Simulation summary

formula & symmetry & functional & electron-phonon resistivity at 300 K [uOhm cm] \\
\hline
cubic Mo1 Nb1 & Fd-3m, #227 & PBEsol & 5 \\